DFT results

Calculations on arsenic pentoxide (As2O5) (P2_12_12_1, No. 19) with vdW-DF-cx yield a computed band gap of 1.92 eV.
With HSE06+D3, we obtain for lawrencite (FeCl2) (R-3m) (remark: D3 may have made this false) a computed band gap of 3.49 eV.